Calculated properties

GGA-PBE gives TiMg₇ (space group P-6m2) (+1.5% (0001) biaxial strain) a calculated band gap of 0.00 eV.

HSE gives GaInSc₂O₆ (space group R3) (+1.5% (0001) biaxial strain) a calculated band gap of 4.47 eV.

HSE gives NbTaLuLaO₈ (space group P2) a calculated band gap of 5.04 eV.

HSE06@PBE gives Si₉Ge₃N₁₆ (space group P1) (-1% (100) biaxial strain) a calculated band gap of 5.48 eV.

PBEsol0 gives In₄ScYN₆ (space group Cm) a calculated band gap of 2.97 eV.

r2SCANh gives Cr₂ZnO₄ (space group Fd-3m) (+1.2% (001) biaxial strain) (remark: not the ground state) a calculated band gap of 3.60 eV.

GGA-PBEsol predicts that MgZn5O6 (space group P3m1) has a calculated band gap of 0.78 eV.

revPBE gives a sheet of SnPbSSe a calculated band gap of 1.31 eV.

GGA-PBE predicts that Ru₄GeSi₃ (space group R3) (fixed Co₄GeSi₃ cell) has a calculated band gap of 0.15 eV.

GW (G0W0@PBE) predicts that wurtzite AlN (space group P63mc) (+2% uniaxial strain along [11-20]) has a calculated band gap of 5.64 eV. Measurements on unstrained AlN (2H, P63mc) find a band gap of 6.2 eV (300 K).

GW (G0W0@PBE) gives Na₂GeO₃ (space group Cmc2₁) a calculated band gap of 5.70 eV.

GGA-PBEsol gives B2NP (space group P3m1) a calculated band gap of 0.29 eV.

DFT-LDA predicts that GeSi₇ (space group Amm2) has a calculated band gap of 0.45 eV.

GW (G0W0@PBE) predicts that MgZnO2 (space group P-4m2) (+1.5% biaxial strain in the (001) plane) has a calculated band gap of 3.56 eV. As measured, Mg0.5Zn0.5O (alloy) has a band gap of 4.5 eV (film).

GGA-PBEsol gives SrNbSbS6 (space group P312) (-3% uniaxial strain along [0001]) a calculated band gap of 0.00 eV.

r²SCAN gives TaMoS4 (space group P-6m2) (at 6 GPa) a calculated band gap of 0.00 eV.

LAK predicts that PbSi₅Ge₅C (space group Cm) has a calculated band gap of 0.35 eV.

r²SCAN gives GeSiO₄ (space group P2/c) (-1% (001) biaxial strain) a calculated band gap of 3.79 eV.

r²SCAN predicts that ReMoTa₂S₈ (space group Cm) has a calculated band gap of 0.00 eV.

GGA-PBE gives PdNi (space group P-3m1) a calculated band gap of 0.00 eV.

optB88-vdW gives TiHf₃N₄ (space group R-3m) (+3% biaxial strain in (0001), no Poisson relaxation) a calculated band gap of 0.00 eV.

GGA-PBEsol gives CuLaGe (space group P6₃/mmc) a calculated band gap of 0.00 eV.

HSE06@PBE predicts that AlGaN₂ (space group Ima2) has a calculated band gap of 4.13 eV.

GGA-PBE gives Cs2AuAsCl6 (space group Fm-3m) (remark: doubtful: the gap is so narrow that the bands may be crossed or inverted) a calculated band gap of 0.11 eV.

r²SCAN predicts that In₃Au₂Pd (space group Cmmm) (-2% (100) biaxial strain) has a calculated band gap of 0.00 eV.

GGA-PBEsol predicts that AuAgK₄SbP (space group Cm) has a calculated band gap of 1.00 eV.

GW (G0W0@PBE) predicts that CaSe (space group Fm-3m) (fixed CaS cell) has a calculated band gap of 3.31 eV. In the lab, unstrained CaSe (NaCl type, Fm-3m) shows a band gap of 3.85 eV (single crystal, 2 K, indirect, X conduction band to Gamma valence band).

PBE0 gives HfSSe (space group P3m1) a calculated band gap of 1.96 eV.

HSE06@PBE gives Hf₃SiO₈ (space group Immm) (uniaxial strain ε = -0.8% along [010]) a calculated band gap of 4.61 eV.

r²SCAN predicts that AuNiPdSn (space group P3m1) (+2.4% biaxial strain in the (11-20) plane) has a calculated band gap of 0.00 eV.

PBE0@PBE predicts that Ge₃SiO₈ (space group P2) has a calculated band gap of 5.27 eV.

GLLB-SC predicts that AlInSeTe (space group P3m1) (+1.6% (0001) biaxial strain) has a calculated band gap of 1.15 eV.